DFT results

When RhTeCl (C2/m) is calculated with r2SCAN+rVV10, the rms displacement along one axis at 0 K (Rh) is 0.036 Å, the rms displacement along one axis at 0 K (Te) is 0.035 Å and the rms displacement along one axis at 0 K (Cl) is 0.054 Å.